Calculations on Ti2SnSiO8 (Pmmm) with GGA-PBEsol yield a lowest optical phonon frequency at Γ (imaginary shown as negative) of -209.6 1/cm.